chromium nitride CrN (#139), -1.6% uniaxial strain along [110] | revPBE | net moment: 0.0 μB/atom
niobium hydride NbH (#139), +1.5% biaxial strain in the (001) plane | PBEsol | density of states within about 0.2 eV of the Fermi level: 0.470 states/eV per atom | mean Fermi velocity: 5.294 10⁵ m/s | energy relative to the unstrained cell: 2.994 meV/atom | mean in-plane stress, positive in tension: 3.919 GPa
Mg2 S1 Te3 Zn2 (#6), +0.8% biaxial strain in the (001) plane | PBEsol | lattice constant a: 7.421 Å | lattice constant b: 4.306 Å | lattice constant c: 7.478 Å | density: 4.369 g/cm³ | mean distance to the nearest neighbour: 2.557 Å | shortest distance from Mg to its first shell of neighbours: 2.491 Å
Ga5 N4 Sb1 (#119) | GFN1-xTB (tight binding) (remark: doubtful: it relaxed to a cell whose proportions differ from the given one's by over 8%; without LO-TO splitting) | top optical phonon: 489 cm-1
copper mercury carbide Cu₃HgC (#221), -2.4% biaxial strain in the (001) plane | PBE (remark: without LO-TO splitting) | top optical phonon: 632 cm-1
Se1 Te1 Zn2 (#156) | PBEsol | mean electron mass: 0.10 m_e
magnesium cadmium selenide MgCd₂Se₃ (#4), -0.5% uniaxial strain along [010] | mBJ | hole mass (harmonic mean over directions): 0.589 m_e
molybdenum sulfide MoS₂, 2D form, on the lattice of MoSe2 | PW91 | calculated smallest direct gap: 1.255 eV